{"compound": "Pt4GeSi3", "space_group": "Pm", "method": "PBEsol", "electronic density of states near the Fermi level (within about 0.4 eV) [states/eV per atom]": 0.246}
{"compound": "Hf2ZrSSe5", "space_group": "Cm", "method": "r²SCAN+D3(BJ)", "theoretical direct gap Eg,dir [eV]": 1.014}